Computed values

compound  symmetry  system  theory  remark  ΔE_sub [eV]
triclinic AgC₄NH₃I  #2  point defect Ga_C (site 3 of 4), 1 of 16 replaced  r²SCAN+D3(BJ)  -  2.39
hexagonal ZnSc₃N₂  #194  point defect In_Zn, 1 of 8 replaced  GGA-PBEsol  -  -0.86
tetragonal Zn₂BaSb₂  #139  point defect Si_Sb, 1 of 10 replaced  BEEF-vdW  doubtful: it includes the strain energy of another functional's geometry  0.92
orthorhombic Al₆NiCo₃Ru₂  #47  point defect Ga_Al (next to 6 Al, 4 Co, 2 Ni and 2 Ru), 1 of 12 replaced  r²SCAN  doubtful  0.50
cubic AlCr₃  #223  point defect Pb_Al, 1 of 8 replaced  GGA-PBEsol  -  2.87
hexagonal Zn₆La₂Ge₃  #189  point defect Ga_Zn (7-fold site), 1 of 18 replaced  DFT-LDA  doubtful: it includes the strain energy of another functional's geometry  0.34
NbTi2SnS8  C2  Zr substituting for Ti (site 1 of 2), 1 in 8  r²SCAN+D3(BJ)  -  -0.74
β1-trinickel silicide  -  point defect Be_Ni, 1 of 24 replaced  r²SCAN+rVV10  -  -0.21
beta-molybdenum digermanide  -  point defect Ni_Ge, 1 of 18 replaced  PET-OMat-S (machine-learned potential)  -  1.08
tetragonal V₂BaP₂  #139  point defect As_P, 1 of 10 replaced  HSE  doubtful: it includes the strain energy of another functional's geometry  0.43
β-iron disilicide  -  point defect Pd_Si (site 2 of 2), 1 of 16 replaced  r²SCAN  -  2.18
YHg3  P63/mmc  Ag substituting for Hg, 1 in 18  GGA-PBEsol  -  0.25
B2 InPd  -  point defect Pt_Pd, 1 of 16 replaced  GGA-PBEsol  -  0.22
tetragonal CrTa₂  #139  point defect Sb_Cr, 1 of 9 replaced  GGA-PBEsol  -  0.82
triclinic ordered Hf₀.₄Zr₀.₆Se₁.₄Te₀.₆  #1  point defect P_Se (site 4 of 7), 1 of 14 replaced  rVV10  -  1.32
α-zinc orthovanadate  -  point defect Br_O (4-fold site), 1 of 16 replaced  HSE  doubtful: it includes the strain energy of another functional's geometry  2.97
InAl3P3As  P1  Ge substituting for Al (site 2 of 3), 1 in 12  DFT-LDA  doubtful: it includes the strain energy of another functional's geometry  2.00
orthorhombic CdAg₂GeS₄  #31  point defect Si_Ge, 1 of 4 replaced  PET-OMat-S (machine-learned potential)  -  -0.91
MnFe3PdNi  Pm  Co substituting for Pd, 1 in 6  HSE  doubtful: it includes the strain energy of another functional's geometry  0.42
monoclinic InCdCsP₂  #12  point defect Si_P (3-fold site), 1 of 12 replaced  BEEF-vdW  doubtful: it includes the strain energy of another functional's geometry  1.80
MgZn4  C2/m  Ga substituting for Zn (site 1 of 2), 1 in 24  DFT-LDA  doubtful: it includes the strain energy of another functional's geometry  -0.08
rhombohedral ordered Hg₀.₇₅Zn₀.₂₅S₀.₂₅Te₀.₇₅  #160  point defect In_Zn, 1 of 4 replaced  optPBE-vdW  doubtful: it includes the strain energy of another functional's geometry  0.50
trigonal Nb₂Ta₃TiC₃  #156  point defect W_Ta (site 1 of 3), 1 of 12 replaced  r²SCAN  -  0.62
trigonal magnesium orthosilicate  #164  point defect Nb_Si, 1 of 6 replaced  LAK  doubtful: it includes the strain energy of another functional's geometry  3.46